r²SCAN+rVV10 run on O3 on an otherwise clean Rh(111) surface, not dissociated, surface concentration 1.01E14 cm-2 (remark: at best metastable, as a reacted form is lower in r2SCAN+rVV10) finished: net Bader charge of the adsorbate = -0.89 e, work function shift upon adsorption = 0.39 eV
DFT (r2SCAN) run on α-quartz SiO2 [P3221, No. 154], N_i center, charge -1, C1 symmetry, local vibrational mode: the only one, mainly a stretch of O-N, in a phonon gap (remark: its lab check passed, but had no case like this) finished: harmonic wavenumber = 989 cm-1, localised-mode wavenumber in the harmonic approximation for ¹⁵N rather than ¹⁴N on the defect's N site = 972 cm-1, harmonic wavenumber after ¹⁶O → ¹⁸O isotopic substitution of one oxygen atom 1.46 Å from the defect's nitrogen = 969 cm-1
ωB97M-V/SMD//B3LYP-D4 with no outer waters run on exchange equilibrium [SnF(OH)5]^2- + HF <=> [SnF2(OH)4]^2- + H2O in aqueous medium (remark: not checked against measurements, and ωB97M-V/SMD's mean absolute error on binding constants is 8.1 log units) finished: log10(Keq) at T = 25 °C = 10.6, standard Gibbs energy of reaction (ΔrG°) at 25 °C = -60.3 kJ/mol
DFT (r2SCAN) run on wurtzite AlN [P63mc], vacancy of N, net spin 1 μB at charge +2 and 0 μB at charge +1 (remark: such energies were too low in their lab check) finished: Eem^vert (e⁻ capture, initial q = +2) = 3.30 eV, vertical absorption energy for exciting a valence band electron to the defect at charge +2 = 1.61 eV
r²SCAN with half a core hole run on low-density amorphous structure of InGaZnO4 at 5.24 grams per cubic centimetre, O atom (neighbours Ga at 1.93 Å (which has 4 O), In at 2.10 Å (5 O), Zn at 2.23 Å (4 O), In at 2.28 Å (5 O)), quenched sample no. 4, free of defects, convolved with a 1 eV broadening function, energies calibrated on the observed peak of ZnO (remark: not checked against measurements; a learned potential made the glass) finished: absolute height of the 1st of 4 peaks in the oxygen K-edge absorption spectrum = 1.24 Mb, peak absorption cross section at the oxygen K edge (2nd peak out of 4) = 0.96 Mb, oxygen K-edge X-ray absorption cross section at peak 3 of 4 = 0.72 Mb, absolute height of the 4th of 4 oxygen K-edge XAS peaks = 0.70 Mb
r²SCAN+rVV10 run on bare (100) face of MgO, Si atom (bonded to 3 C and Cl) of intact adsorbed SiMe3Cl, at a coverage of 0.71/nm² (remark: at best metastable, as a reacted form is lower) finished: r(Si-C) = 1.86 Å, r(Si-Cl) = 2.10 Å, height along the surface normal, measured from the adsorbate-free slab's topmost heavy atom = 3.8 Å
hybrid DFT (HSE06) run on hexagonal BN, Vac_B-H_i pair, at the measured lattice, charge 0, spin 1, about C2v symmetry, nucleus: B with 3 N at 1.44 to 1.45 Å, 3.7 Å from the atom with the most spin, mean of 2 alike (remark: in a test radical the isotropic part was over 25% off the all-electron value) finished: boron-11 hyperfine tensor eigenvalue closest to zero = 3.74 MHz, boron-11 HFC principal value (second largest in magnitude) = 4.01 MHz, principal ¹¹B hyperfine coupling constant with the largest absolute value = 6.23 MHz, core-polarization contribution to the ¹¹B isotropic hyperfine coupling constant = -0.35 MHz
hybrid DFT (HSE06) run on beta-Ga2O3 [C2/m], N on O's site next to a vacancy of O, charge +2, spin 1/2, on the O site with 4 Ga at a mean 2.01 Å and the O site with 3 Ga at a mean 1.87 Å, about C1 symmetry, nucleus: Ga with 6 O at 1.92 to 2.09 Å, 3.43 Å from the atom with the most spin (remark: the isotropic part lacks core polarization) finished: A_iso(⁶⁹Ga) = -6.12 MHz, b(⁶⁹Ga) (axial hf term, A∥ = a + 2b) = 0.38 MHz